Calculated properties

V_O near the interfaces of a HfO2/SiO2 bilayer on Si(110), Si-coordinated site (CN = 2) in a-SiO2, d = 1.2 Å from interface 1, upper Si(110) face in contact with SiO2 / TASK (remark: one site in one model; shallow levels aren't counted; the defect moves or rebonds away from this site) / thermodynamically stable charge state across the entire band gap of Si: 0.00 e